tetragonal CdSiAs2 (110)/double perovskite Ca3WO6 (010) | r2SCAN+rVV10 | work of separation W_sep 1.27 J m⁻² | shortest nearest-neighbour distance across the interface 1.67 angstrom | interface dipole (ID) 1.17 eV
F-43m GaAs(110) on Pmc21 AlGaN2(100) [wurtzite (11-20)] | r2SCAN+rVV10 | work of separation W_sep 1.16 J m⁻² | shortest nearest-neighbour distance across the interface 1.93 angstrom | interface dipole (ID) 0.0521 eV
Fm-3m Ca(100) on Immm V3B4(001) | r2SCAN+rVV10 | work of separation W_sep 1.53 J m⁻² | shortest nearest-neighbour distance across the interface 2.75 angstrom | work function of the film minus that of the substrate -1.23 eV
rhombohedral AlF3 (10-14)/cubic CdF2 (110) | r2SCAN+rVV10 | work of separation W_sep 1.25 J m⁻² | shortest nearest-neighbour distance across the interface 1.79 angstrom | interface dipole (ID) 3.77 eV